Simulation summary

SevenNet-l3i5 (machine-learned potential) run on rhombohedral ordered LuTe₀.₅S₀.₅ (R3̄m) finished: elastic constant C44 = 44.61 GPa, Hill-averaged Poisson ratio = 0.305, speed of sound (longitudinal, polycrystalline) = 3.705 km s⁻¹, transverse sound velocity vt of the polycrystalline aggregate = 1.964 km s⁻¹, elastic-constant Debye temperature TD = 227.8 K
PET-OMat-S (machine-learned potential) run on rhombohedral Hg₂Be₃S₄Se (R3m) finished: elastic constant C44 = 20.93 GPa, Hill-averaged Poisson ratio = 0.327, speed of sound (longitudinal, polycrystalline) = 4.183 km s⁻¹, transverse sound velocity vt of the polycrystalline aggregate = 2.120 km s⁻¹, elastic-constant Debye temperature TD = 263.8 K